rVV10 predicts that a two-dimensional structure of TeSe2 [C2/m] (thickness 1 layer) has a directionally averaged hole effective mass (harmonic mean) of 0.574 mₑ. r2SCAN+SOC predicts that the (110) face of ZnCuHfMg [F-43m] (6.7 Å slab) has a WF of 4.33 eV.